DFT results

* SnO2 in P42/mnm, rutile-type structure, in shear on (110) along [001], other stresses relaxed: DFT (r2SCAN) (remark: not checked against measurements) engineering shear strain at peak shear stress 28 %
* amorphous In-Zn oxide (In:Zn = 1:2), O atom (bonded to 3 In; 3.84 Å from the defect) at interstitial H (charge -1; as H on metal; nearest metals Zn at 1.7 Å, Zn at 2.0 Å, In at 2.0 Å, In at 2.8 Å and Zn at 3.3 Å): DFT (r2SCAN) (remark: not checked against measurements; a learned potential made the glass; it may ionize in a larger cell; usually not the lowest form at this charge; without the cell's charged background, about 0.2 eV higher per unit of positive charge; with the core hole its sign may differ) ΔEB(O 1s, initial state) with respect to the pristine-film O average -0.67 eV, initial-state O 1s core-level shift (CLS) from the same atom's binding energy in the pristine structure -0.13 eV
* reaction Ru(acac)* → Ru(CH3C(O)CHC(CH2)O)* + H* on Al/Ru-terminated RuAl(110), acac: acetylacetonate: rev-vdW-DF2 (remark: this method missed its lab check) barrier height from the adsorbed reactant to the transition state 0.27 eV
* aqueous-phase attack of the HF2⁻ ion that cleaves the Si–N bond of Si(OH)3-NHSiH3 (a cluster representing silicon nitride), associative pathway, 4 additional explicit waters, etchant concentration 1 mol/L: ωB97M-V/C-PCM//B3LYP-D4 (remark: this method missed its lab check) Gibbs free energy of the reactant complex relative to the separated reactants at 25 °C 15.7 kJ mol⁻¹, activation free energy ΔG‡ from the isolated reactants to TS1 at 25 °C (H transfer with formation of the Si-F bond) 45.6 kJ mol⁻¹, Gibbs free energy of the first intermediate (adduct) relative to the separated reactants at 25 °C 29.4 kJ mol⁻¹, relative Gibbs energy of TS2 (hydrogen transfer, 25 °C, separated reactants as zero) 52.5 kJ mol⁻¹, ΔG of the second intermediate vs. separated reactants (adduct, 25 °C) 4.5 kJ mol⁻¹, ΔG(TS3, Si–N cleavage) vs. separated reactants at 25 °C 4.5 kJ mol⁻¹